DFT results

| crystal | case | method | remark | result |
|---|---|---|---|---|
| model SiOCH: methylated a-SiO2, 2.8 Si-CH3 nm⁻², 1.4 OH nm⁻² | tricarbonyl(trimethylenemethane)ruthenium adsorbed, surface cell area 1.45 nm² | transition-state theory on ωB97M-V//r²SCAN+rVV10 | not checked against measurements; one patch of a glass that a learned potential made; the slab may have a lower form | Arrhenius activation energy for molecular desorption (250 °C) 0.52 eV; common logarithm of k_des in s⁻¹ for the molecularly adsorbed species leaving intact at 150 °C 11.2; common logarithm of k_des in s⁻¹ for the molecularly adsorbed species leaving intact at 250 °C 12.4 |
| amorphous Si3N4 with 4.3 NH2 and 4.3 NH per nm² | bis(ethylcyclopentadienyl)ruthenium adsorbed on a full inhibitor layer of CF3COOH (bound by CF3COOH + NH2* → C2O2F3* + NH3; 3.4 per nm²), less one molecule per cell,, 1.16 nm² cell | transition-state theory on ωB97M-V//r²SCAN+rVV10 | not checked against measurements; one patch of a glass that a learned potential made; the slab has a lower form; with estimated vibrations | Arrhenius activation energy for molecular desorption (250 °C) 0.86 eV; common logarithm of k_des in s⁻¹ for the molecularly adsorbed species leaving intact at 150 °C 7.9; common logarithm of k_des in s⁻¹ for the molecularly adsorbed species leaving intact at 250 °C 9.9; common logarithm of k_des in s⁻¹ for the molecularly adsorbed species leaving intact at 350 °C 11.2 |